DFT results

| formula | symmetry | system | method | remark | ionisation energy [eV] |
|---|---|---|---|---|---|
| CuPt-ordered In2AsSb | R3m | (11-20) surface, 6.8 Å film | DFT-PBE | - | 4.7 |
| InGaSSe | R3m | sheet, 3 layers | DFT-HSE06 | doubtful | 5.6 |
| PAsO4 | Pnma, No. 62 | two-dimensional structure, number of layers: 1 | r2SCAN+D3(BJ) | - | 9.1 |
| aluminum gallium arsenide AlGaAs2 | P3m1, No. 156 | (11-20) surface plane, 8.0 Å thick layer | PBE+D3(BJ) | - | 5.3 |
| gallium arsenide GaAs | - | (10-10) thin film, roughly 10 Å in thickness, outermost As sites occupied by Sb | DFT (LDA) | - | 4.3 |
| AgCuS | Cmcm | (100) surface, 7.8 Å film | DFT-PBEsol | - | 5.5 |
| orthorhombic PdS2 | - | two-dimensional structure, 2-layer slab | DFT (LDA) | - | 5.4 |
| vacancy-ordered double perovskite Cs2SnCl6 | - | (111) surface plane, 6.2 Å thick layer | DFT (LDA) | - | 6.9 |
| YOI | P4/nmm, No. 129 | two-dimensional structure, 2-layer slab | DFT (LDA) | - | 6.4 |
| PbGeO2 | Pc, No. 7 | two-dimensional structure, number of layers: 1 | rev-vdW-DF2 | - | 4.8 |
| In4GaPAs4 | R3m | (11-20) surface, 4.2 Å film | DFT-PBEsol | - | 5.2 |
| In6Te2SSe3 | - | two-dimensional structure | revTPSS | doubtful | 5.8 |